According to DFT (r2SCAN), monoclinic Ni<sub>2</sub>Fe<sub>2</sub>CoPd<sub>2</sub> (Pm, monoclinic) (remark: doubtful: it includes the strain energy of another functional's geometry) has a ΔE<sub>mix</sub> vs. R3m Ni<sub>2</sub>Fe<sub>2</sub>Co<sub>3</sub> and R3m Ni<sub>2</sub>Fe<sub>2</sub>Pd<sub>3</sub> of 23.51 meV per atom.